DFT results

| crystal | symmetry | system | functional | share of the heat-carrying phonons' scattering that is by four-phonon collisions in r2SCAN at 300 K [%] | free path beyond which half of the heat is carried at 300 K by the Boltzmann equation in r2SCAN [nm] |
|---|---|---|---|---|---|
| Ag5Mn4Ga5CrTe15 | Cm | temperature: 300 | r2SCAN | 21 | 82.8 |
| tetragonal CuFeSe2 (copper iron selenide) | P-4m2 | temperature: 300 | r2SCAN | 24 | 214.7 |